Calculated properties

DFT (r2SCAN) gives hexagonal Al3RhY3Ge2 (space group P-62m, no. 189) a second-order elastic constant C11 of 171 GPa, a second-order elastic constant C12 of 51.8 GPa, a second-order elastic constant C13 of 65.1 GPa, a second-order elastic constant C33 of 200 GPa and a second-order elastic constant C44 of 98.6 GPa. r²SCAN+rVV10 predicts that triclinic C12H16MoO7P (space group P-1, no. 2) has a Mo 4d orbital occupancy per atom of 5.2, an occupied Mo 4d band center relative to the valence band maximum of -2.00 eV, a H 1s orbital occupancy per atom of 0.6, an occupied H 1s band center relative to the valence band maximum of -6.19 eV, a C 2p orbital occupancy per atom of 2.7 and an occupied C 2p band center relative to the valence band maximum of -5.92 eV. DFT (r2SCAN) gives tetragonal RuMo3V2 (space group I4_1/amd, no. 141) a mean atomic volume of 14.5 A^3/atom. r²SCAN+U predicts that rhombohedral Mn8Ca5O13 (space group R3m, no. 160) has a shortest Mn–O distance of 2.25 Å and a shortest Ca–O distance of 2.34 Å.